Within r2SCAN+D3(BJ)-ATM, a neutral Ga monovacancy (site 1 of 4) in Ga₄B₂P₅Sb (P3m1) (36-atom cell, from the pure elements) is found to have a formation energy of 2.60 eV.
A neutral C interstitial in tetragonal WSi2 (I4/mmm) (27-atom cell, W-rich) was studied in DFT-r2SCAN, where its formation energy equals 4.88 eV.
Neutral antisite Sb on the Te sublattice (next to 2 Bi and 1 Sb) in a sheet of BiSbSTe₂ (20-atom cell, from the pure elements) was studied in optB88-vdW (remark: doubtful: it includes the strain energy of another functional's geometry), where its formation energy equals 1.36 eV.
Within DFT (LDA), neutral H in an interstitial position in NiPtF₆ (nickel platinum fluoride) (R3̄) (32-atom cell, from the pure elements) (remark: doubtful) is found to have a formation energy of -0.09 eV.
Within PET-OMat-S (machine-learned potential), a neutral native N interstitial in SiGe₂N₄ (I4̄2d) (28-atom cell, from the pure elements) is found to have a formation energy of 4.25 eV.
Neutral antisite Ge on the Si sublattice (site 1 of 3) in ordered Si₀.₅Ge₀.₅ (C2/m) (36-atom cell, Si-rich) was studied in SevenNet-0 (machine-learned potential), where its formation energy equals 0.04 eV.
A neutral Sc-on-Ti antisite in ScTiH4 (R-3m) (24-atom cell, from the pure elements) was studied in DFT-PBEsol, where its formation energy equals -0.53 eV.
A neutral Li monovacancy (next to 1 Cd, 6 Li and 7 Mg) in ordered LiMg₀.₇₅Cd₀.₂₅ (R3̄m) (32-atom cell, from the pure elements) was studied in DFT-r2SCAN (remark: doubtful: it includes the strain energy of another functional's geometry), where its formation energy equals 0.79 eV.
A neutral Ta monovacancy in TaWSe₄ (tantalum tungsten selenide) (P6̄m2) (24-atom cell, from the pure elements) was studied in rev-vdW-DF2, where its formation energy equals 3.73 eV.
Within PBE+D3(BJ), a neutral Al monovacancy in wurtzite AlN (P6₃mc) (36-atom cell, N-rich) (remark: doubtful: it includes the strain energy of another functional's geometry) is found to have a formation energy of 6.71 eV.
Within DFT (LDA), a neutral O vacancy (next to 2 Al and 1 Ga) in InGa2AlO6 (Cm) (30-atom cell, from the pure elements) is found to have a formation energy of 5.16 eV.
Within PET-OMat-S (machine-learned potential), a neutral Ba monovacancy in C15 Laves phase BaPd₂ (24-atom cell, Pd-rich) is found to have a formation energy of -0.36 eV.
A neutral S monovacancy (next to 2 Cd and 2 Zn) in ordered Cd₀.₅Zn₀.₅S₀.₇₅Se₀.₂₅ (Pmm2) (32-atom cell, from the pure elements) was studied in PBE+D3(BJ) (remark: doubtful: it includes the strain energy of another functional's geometry), where its formation energy equals 2.60 eV.
A neutral Si monovacancy (site 2 of 2) in TiNiSi₂ (titanium nickel silicide) (P4/mmm) (32-atom cell, from the pure elements) was studied in SevenNet-0 (machine-learned potential) (remark: doubtful: it relaxed to a cell whose proportions differ from the given one's by over 8%), where its formation energy equals -3.50 eV.
Within AM05, a neutral native Ba interstitial in Ba₇Ga₄As₉ (barium gallium arsenide) (Pmmn) (40-atom cell, from the pure elements) (remark: doubtful: it includes the strain energy of another functional's geometry) is found to have a formation energy of 1.54 eV.
A neutral P monovacancy (site 2 of 2) in ordered InP₀.₅As₀.₂₅Sb₀.₂₅ (R3m) (32-atom cell, from the pure elements) was studied in DFT-PBEsol (remark: doubtful), where its formation energy equals 1.51 eV.
Within MACE-MPA-0 (machine-learned potential), a neutral native C interstitial in TaSiC₂ (P3m1) (36-atom cell, from the pure elements) is found to have a formation energy of 1.71 eV.
Within DFT-PBEsol, neutral O in an interstitial position in B3 ZrC (32-atom cell, C-rich) (remark: doubtful: it includes the strain energy of another functional's geometry) is found to have a formation energy of -2.17 eV.
A neutral Se monovacancy (site 4 of 7) in ordered W₀.₅Mo₀.₅S₀.₂₅Se₁.₇₅ (Pm) (24-atom cell, from the pure elements) was studied in DFT (LDA) (remark: doubtful: it includes the strain energy of another functional's geometry), where its formation energy equals 3.34 eV.
Within SevenNet-0 (machine-learned potential), a neutral Ge monovacancy in ordered Sn₀.₅Ge₀.₂₅Si₀.₂₅ (R3m) (28-atom cell, from the pure elements) is found to have a formation energy of -0.28 eV.
Within DFT-PBE, a neutral H interstitial in BaPdF4 (I4/mcm) (24-atom cell, from the pure elements) is found to have a formation energy of 0.36 eV.
Neutral antisite Ga on the Al sublattice in ordered Ga₁.₅Al₀.₅O₃ (R3) (40-atom cell, from the pure elements) was studied in DFT-PBE, where its formation energy equals 3.04 eV.
A neutral Mg monovacancy (site 7 of 8) in ordered MgS₀.₈₇₅Se₀.₁₂₅ (P3m1) (48-atom cell, from the pure elements) was studied in AM05 (remark: doubtful: it includes the strain energy of another functional's geometry), where its formation energy equals 6.05 eV.
Within DFT-PBE, neutral O in an interstitial position in ordered In₀.₅Al₀.₅P₀.₅As₀.₅ (R3m) (28-atom cell, from the pure elements) (remark: doubtful) is found to have a formation energy of -2.54 eV.